Si(100)-(2×1), with one H on each dimer atom, reaction Si-H* + SiCl4 → Si-SiCl3* + HCl (ligand exchange on a hydrogen-ended surface), 1.18 nm² cell by ωB97M-V//r2SCAN+rVV10 (remark: not checked against measurements) => adsorption energy of the reactant before it reacts (negative values mean binding) -0.39 eV, energy of the separated products relative to the separated reactants 0.41 eV, reaction energy to the adsorbed product state, referenced to the separated reactants, before desorption 0.23 eV, E_des of the gaseous product 0.18 eV
(0001) face of alpha-quartz SiO2 bearing 9.7 geminal silanols per square nanometer, etch step (*O)2SiCl2 + Cl2(g) → (*O)SiCl3 + *OCl (Cl2 breaking the Si-O back bond), in-plane cell area of 1.44 nm² by HSE06-D3(BJ)//r2SCAN+rVV10 with a CCSD(T) cluster correction (remark: not checked against measurements) => ΔE_ads prior to reaction (< 0 when bound) -0.24 eV, E(product) − E(separated reactants) 2.47 eV